Computed values

crystal  symmetry  theory  density of states within about 0.4 eV of the Fermi level [states/eV per atom]
Cu2La2O5  Pbam, no. 55  N12  0.256